Formula & System & Functional & Remark & Result \\
\hline
a-GaZnO (Ga:Zn = 1:1) & O atom (bonded to 1 Ga and 3 Zn; 3.32 Å from the defect) at an O vacancy (charge 0; the missing O was bonded to 1 Ga and 2 Zn; nearest metals Zn at 1.4 Å, Ga at 1.7 Å, Zn at 1.9 Å, Ga at 3.1 Å and Ga at 3.4 Å) & DFT-r2SCAN & not checked against measurements; a learned potential made the glass; with the core hole its sign may differ & initial-state O 1s core-level shift (CLS) from the mean O binding energy in the defect-free film 0.02 eV; initial-state O 1s core-level binding energy shift relative to the same atom in the defect-free structure 0.21 eV \\
Langmuir–Hinshelwood reaction of H$_{2}$O* with O* giving 2 OH* on Al/Ru-terminated RuAl(110) & - & rev-vdW-DF2 & not checked against measurements & reaction energy with each species adsorbed separately -0.30 eV \\